Within PET-OMAD-S (machine-learned potential), orthorhombic RhCuAl$_{6}$ (space group No. 65) is found to have an incompressibility of 104 GPa. Within PET-OMat-S (machine-learned potential), monoclinic PdPt$_{3}$Ag (space group No. 15) is found to have an incompressibility of 190 GPa. Within DFT-HSE06, K2HfTaO6 (space group Fm-3m) is found to have an incompressibility of 176 GPa. rhombohedral CoPt$_{2}$NiSi$_{2}$ (space group No. 160) was studied in DFT-PBEsol, where its incompressibility equals 209 GPa.